First-principles data

BLYP run on Au2AgZn in P4/mmm, #123, pressure: 3 GPa finished: density of states within about 0.2 eV of the Fermi level = 0.283 states/eV per atom, mean Fermi velocity = 11.03 10⁵ m/s